Calculated properties

| Compound | Space group | System | Method | Remark | Result |
|---|---|---|---|---|---|
| 4H-SiC | - | B(C)-O(i) pair, minimum-energy configuration at every charge state | DD-r2SCAN | not checked against measurements | relaxation volume of the defect with charge -1, electron chemical potential at the VBM 14.4 Å³; relaxation volume for q = -1, E_F at the CBM 13.9 Å³; biaxial strain coefficient of the formation energy ((001) plane, tensile strain positive) in charge state -1, Fermi energy at the valence-band maximum -444 meV/%; strain sensitivity of the defect formation energy under [100] uniaxial tensile stress, signed minimum over orientations (q = -1, Fermi level at VBM) -236 meV/%; max. dE_f/dε over orientations (uniaxial stress ∥ [100], tensile ε > 0, q = -1, E_F = E_VBM) -59 meV/% |
| baddeleyite-type HfO2 | - | Ti(Hf)-F(i) pair, minimum-energy configuration at every charge state | DD-r2SCAN | not checked against measurements | relaxation volume of the defect with charge -2, electron chemical potential at the VBM 3.1 Å³; relaxation volume for q = -2, E_F at the CBM 0.6 Å³ |
| fcc Al | - | H(i) center, lowest-energy state along the hop path | r²SCAN | a rival form or path lies close; the same calculation in PBEsol missed its lab check | defect relaxation volume 4.3 Å³ |
| diamond-cubic Ge | Fd-3m | N on Ge's site next to interstitial F, in its lowest form at each charge | r²SCAN | - | defect relaxation volume for q = 0 -6.5 Å³; min. slope of formation energy vs. (001) biaxial tensile strain across orientational variants of the defect, charge 0 33 meV/%; biaxial strain coefficient of the defect formation energy ((001) plane, tensile positive), highest value over all orientations, charge state 0 48 meV/%; minimum ∂E_form/∂ε over orientations, uniaxial tension along [110] with lateral relaxation, charge state 0 -69 meV/%; dE_f/dε for uniaxial stress ∥ [110] (ε > 0 in tension, q = 0, max. over orientations) 101 meV/% |
| quartz-type GeO2 | - | V(O)-V(O) pair, minimum-energy configuration at every charge state | HSE06 | not checked against measurements | relaxation volume of the defect with charge -1, electron chemical potential at the VBM -5.9 Å³; relaxation volume for q = -1, E_F at the CBM -14.9 Å³ |
| zinc-blende SiGe | F-43m | P on Si's site, an ordered alloy, in its lowest form at each charge | DD-r2SCAN | the same atoms are lower as another defect; not checked against measurements | relaxation volume of the defect with charge +1, electron chemical potential at the VBM -0.8 Å³; relaxation volume for q = +1, E_F at the CBM -3.4 Å³; biaxial strain coefficient of the formation energy ((001) plane, tensile strain positive) in charge state +1, Fermi energy at the valence-band maximum 5 meV/%; dE_f/dε (uniaxial stress ∥ [110], tensile ε > 0, q = +1, E_F = E_VBM) 3 meV/% |
| InGaZnO4 | P2/m | Cr(Ga) center, ordered cation distribution, stable (not metastable) configuration for each charge state | r²SCAN | not checked against measurements | relaxation volume of the defect with charge +2, electron chemical potential at the VBM 5.0 Å³; relaxation volume for q = +2, E_F at the CBM 11.4 Å³ |
| wurtzite GaN | P6_3mc | As(N)-V(N) pair, minimum-energy configuration at every charge state | HSE06 | not checked against measurements | relaxation volume of the defect with charge +1, electron chemical potential at the VBM 16.3 Å³; relaxation volume for q = +1, E_F at the CBM 22.4 Å³; biaxial strain coefficient of the formation energy ((001) plane, tensile strain positive) in charge state +1, Fermi energy at the valence-band maximum -280 meV/%; strain sensitivity of the defect formation energy under [100] uniaxial tensile stress, signed minimum over orientations (q = +1, Fermi level at VBM) -131 meV/%; max. dE_f/dε over orientations (uniaxial stress ∥ [100], tensile ε > 0, q = +1, E_F = E_VBM) -56 meV/% |